Within MS1, calcium incorporated on the magnesium sublattice (11-fold site) in Mg4Ag2Cu (R-3m, no. 166) (sublattice concentration 1/16) (remark: doubtful: it includes the strain energy of another functional's geometry) is found to have a substitution energy E_sub of 0.24 eV.

Within TM, cadmium incorporated on the lithium sublattice in NaLiPo (P4/nmm, no. 129) (sublattice concentration 1/8) (remark: doubtful: it includes the strain energy of another functional's geometry) is found to have a substitution energy E_sub of 2.09 eV.

Se substituting for S in Mg3CdS4 (P-43m) (1 in 16) was studied in r2SCAN, where its substitution energy E_sub equals 0.37 eV.

Bismuth incorporated on the lead sublattice in MgPbF6 (R-3, no. 148) (sublattice concentration 1/4) was studied in AM05 (remark: doubtful: it includes the strain energy of another functional's geometry), where its substitution energy E_sub equals -0.26 eV.

Platinum incorporated on the aluminum sublattice in L12 titanium trialuminide (Pm-3m, no. 221) (sublattice concentration 1/24) was studied in HSE06, where its substitution energy E_sub equals -2.88 eV.

Within r²SCAN+rVV10, palladium incorporated on the ruthenium sublattice in Ru2Co (P-3m1, no. 164) (sublattice concentration 1/18) (remark: doubtful: it includes the strain energy of another functional's geometry) is found to have a substitution energy E_sub of -0.07 eV.

Within HSE06, iridium incorporated on the platinum sublattice (next to 3 Hf, 1 In and 8 Pt) in HfPt4In (P21/m, no. 11) (sublattice concentration 1/16) (remark: doubtful: it includes the strain energy of another functional's geometry) is found to have a substitution energy E_sub of 0.91 eV.

Within PET-OMAD-S (machine-learned potential), palladium incorporated on the titanium sublattice in r-TiAl2 (sublattice concentration 1/8) is found to have a substitution energy E_sub of -0.01 eV.

In substituting for Sn (site 2 of 3) in Sn3GeSi6 (R3m) (1 in 12) was studied in MACE-MPA-0 (machine-learned potential), where its substitution energy E_sub equals 0.34 eV.

Cobalt incorporated on the platinum sublattice in PtAl5 (I4/mcm, no. 140) (sublattice concentration 1/4) was studied in MS1, where its substitution energy E_sub equals 1.50 eV.

Within rMS-RPBEl, tin incorporated on the antimony sublattice in Au2Sb (P63/mmc, no. 194) (sublattice concentration 1/8) (remark: doubtful: it includes the strain energy of another functional's geometry) is found to have a substitution energy E_sub of -0.32 eV.

Within LDA, lithium incorporated on the cadmium sublattice in chalcopyrite cadmium tin arsenide (sublattice concentration 1/8) (remark: doubtful: it includes the strain energy of another functional's geometry) is found to have a substitution energy E_sub of -0.21 eV.

Tellurium incorporated on the selenium sublattice in Pt3Bi2Se2 (I213, no. 199) (sublattice concentration 1/8) was studied in optB88-vdW (remark: doubtful: it includes the strain energy of another functional's geometry), where its substitution energy E_sub equals 0.21 eV.

Mercury incorporated on the indium sublattice in NaInSe2 (R-3m, no. 166) (sublattice concentration 1/7) was studied in LAK (remark: doubtful: it includes the strain energy of another functional's geometry), where its substitution energy E_sub equals 3.00 eV.

Within r2SCAN, palladium incorporated on the gold sublattice (12-fold site) in CaAu6Ge2 (P4/mmm, no. 123) (sublattice concentration 1/24) (remark: doubtful) is found to have a substitution energy E_sub of -0.25 eV.

Within HSE06, Ag substituting for Cd (site 5 of 7) in Cd7Se6Te (R3m) (1 in 21) is found to have a substitution energy E_sub of 2.17 eV.

Nitrogen incorporated on the carbon sublattice (next to 6 Ti) in Ti3TaC2As2 (P3m1, no. 156) (sublattice concentration 1/8) was studied in PBEsol, where its substitution energy E_sub equals -1.92 eV.

Within PET-MAD-S 1.6 (machine-learned potential), indium incorporated on the zinc sublattice in Mg2IrZn2 (C2/c, no. 15) (sublattice concentration 1/12) is found to have a substitution energy E_sub of 0.29 eV.

Within PET-OMat-S+D3(BJ) (machine-learned potential), arsenic incorporated on the tellurium sublattice (site 3 of 3) in Mo4S2Se3Te3 (P1, no. 1) (sublattice concentration 1/6) is found to have a substitution energy E_sub of 0.44 eV.

Within MS1, gallium incorporated on the titanium sublattice in AlB2-type titanium diboride (P6/mmm, no. 191) (sublattice concentration 1/8) (remark: doubtful: it includes the strain energy of another functional's geometry) is found to have a substitution energy E_sub of 5.37 eV.

Within PET-OMat-S (machine-learned potential), vanadium incorporated on the manganese sublattice in MnCoNi2 (P4/mmm, no. 123) (sublattice concentration 1/8) is found to have a substitution energy E_sub of -0.67 eV.

Nickel incorporated on the ruthenium sublattice in Ru3Ir (P63/mmc, no. 194) (sublattice concentration 1/18) was studied in r2SCAN, where its substitution energy E_sub equals 0.52 eV.

Nickel incorporated on the cobalt sublattice (8-fold site) in Co4Ga3Ge (P4/mmm, no. 123) (sublattice concentration 1/16) was studied in r2SCAN (remark: doubtful), where its substitution energy E_sub equals -0.45 eV.

Within HSE06, tin incorporated on the magnesium sublattice in MgLa4Zn (P4/mmm, no. 123) (sublattice concentration 1/4) is found to have a substitution energy E_sub of -1.26 eV.